Calculated properties

| Compound | Space group | Functional | Result |
|---|---|---|---|
| Mn2NiO3 | P-3m1 | GGA-PBE | C44 46.35 GPa; highest spin magnetic moment among all atomic sites 3.950 Bohr magnetons; ν (Hill average) 0.351; longitudinal acoustic velocity (polycrystalline average) 6.292 km/s; S-wave velocity of the polycrystalline material 3.013 km/s; elastic-constant Debye temperature T_D 464.4 K |
| CoCuNi | P3m1, #156 | MACE-MPA-0 (machine-learned potential) | C44 67.71 GPa |
| 3R-InSe | - | DFT-LDA | C44 10.33 GPa |
| In2GaP3 | P3m1 | GFN1-xTB (tight binding) | C44 26.46 GPa; ν (Hill average) 0.315; empirical Vickers hardness estimate 4.469 GPa; longitudinal acoustic velocity (polycrystalline average) 5.012 km/s; S-wave velocity of the polycrystalline material 2.604 km/s; elastic-constant Debye temperature T_D 297.2 K |